First-principles data

a single Pt adatom at a B step (with a triangular microfacet) of Ir(111) was studied in PBEsol, where its adsorption energy difference between the foot of the step and the terrace (step minus terrace, negative if the step is favored) equals -1.033 eV.